formula & space group & case & method & result & expt. \\
\hline
Sb4TeSe5 & P21 & - & r²SCAN+rVV10 & shear modulus 13 GPa; Young's modulus (Y) 33 GPa & - \\
ZnAl3SiN5 & Cm & - & r²SCAN & shear modulus 126 GPa; Young's modulus (Y) 315 GPa & - \\
VRb2CsTe4 & Pnma, #62 & - & HSE & calculated smallest direct band-gap energy E_g,dir 1.56 eV & - \\
Y2O2Te & I4/mmm, #139 & - & HSE & magnetic moment per atom 0.00 Bohr magnetons per atom & - \\
Y3Be3Al2Si & P-62m & - & r²SCAN & volumetric mass density 3.70 g/cm3; cohesive energy 4.36 eV atom⁻¹; D(E_F) 0.598 per eV per atom & - \\
ZnSi3P2 & I-4m2, #119 & - & HSEsol & calculated bandgap 0.63 eV & - \\
VO2F & Cc, #9 & - & r²SCAN & r2SCAN high-frequency relative permittivity 4.14 & - \\
AgBa2Li3Te4 & Pmc21, #26 & - & evGW0 & calculated bandgap 3.03 eV & - \\
Sm2GeO5 & C2/c & - & r²SCAN & volume 14.8 Å³ per atom & - \\
SnIn22ZnO32 & P-42m, #111 & - & GGA-PBEsol & bulk modulus B_0 136 GPa & - \\
ZnSr2As2 & Ibam, #72 & (010) face & r²SCAN+rVV10 & ionisation energy 3.16 eV & - \\
cubic MoSrO3 & Pm-3m, #221 & (221) face & r²SCAN & surface energy per unit area 1.60 J/m² & - \\
delafossite CuAlO2 & R-3m & temperature: 300, grain: 20 & r²SCAN & r2SCAN-BTE phonon thermal conductivity at 300 K, maximised over all directions 76.08 W/(m·K); κ_L (avg., isotopically pure, 300 K, r2SCAN-BTE) 63.86 W/(m·K); relative weight of four-phonon processes in the scattering of heat-conducting phonons at 300 K (r2SCAN Boltzmann transport) 8.7 %; phonon MFP at 50% of cumulative κ_L at 300 K from the Boltzmann transport equation with r2SCAN 84.1 nm; lattice contribution to the c-axis thermal conductivity at 300 K from Boltzmann transport theory at the r2SCAN level 76.08 W/(m·K) & thermal conductivity = 3.5 W/(m K) (delafossite, 298 K) \\
Sn4GaInK2 & P212121, #19 & - & r²SCAN+rVV10 & volume 30.1 Å³ per atom & - \\
Hg5Pd3Na & Aem2, #39 & (001) face & r²SCAN & surface energy per unit area 0.59 J/m² & - \\
NiFe2 & I4/mmm, #139 & (110) face & r²SCAN & work function 4.71 eV & - \\
Zn3SiAs2Se2 & P-4m2 & - & r²SCAN & volume 22.1 Å³ per atom & - \\
BiLiSe2 & Fd-3m, #227 & - & r²SCAN & high-frequency dielectric constant 10.45; wavenumber of the lowest optical phonon at the Γ point 38 cm⁻¹; top of the phonon spectrum at Γ with the LO–TO correction applied 255 cm⁻¹; average frequency of the IR-active modes 58 cm⁻¹ & - \\
V3CuO8 & P-1, #2 & - & GGA-PBEsol & enthalpy of formation -2.08 eV atom⁻¹ & - \\
Ge4Se3S & P-1, #2 & - & r²SCAN+rVV10 & κ_lat along the a axis at 300 K from the phonon Boltzmann equation in r2SCAN 4.95 W/(m·K); b-axis lattice thermal conductivity at 300 K from the Boltzmann transport equation with r2SCAN 4.83 W/(m·K); lattice contribution to the c-axis thermal conductivity at 300 K from Boltzmann transport theory at the r2SCAN level 2.08 W/(m·K); phonon MFP at 50% of cumulative κ_L at 300 K from the Boltzmann transport equation with r2SCAN 36.9 nm; κ_L (avg., isotopically pure, 300 K, r2SCAN-BTE) 4.15 W/(m·K); relative weight of four-phonon processes in the scattering of heat-conducting phonons at 300 K (r2SCAN Boltzmann transport) 9.0 % & - \\
AlGaCdSiAs4 & I-4, #82 & - & r²SCANh & high-frequency dielectric constant 10.13; wavenumber of the lowest optical phonon at the Γ point 70 cm⁻¹; top of the phonon spectrum at Γ with the LO–TO correction applied 399 cm⁻¹ & - \\
PbSn3Te4 & Pm-3m & (110) surface & r²SCAN+rVV10 & surface energy per unit area 0.40 J/m² & - \\
V2O5 & P4/n, #85 & - & r²SCAN+U & shear modulus 31 GPa; Young's modulus (Y) 70 GPa & - \\
IrNaSe2 & P-3m1, #164 & - & an optimally tuned hybrid (PBE-based) & SR exact-exchange weight from optimal tuning 12.0 %; spread Ω of the Wannier function used in the optimal tuning 1.49 Å² & - \\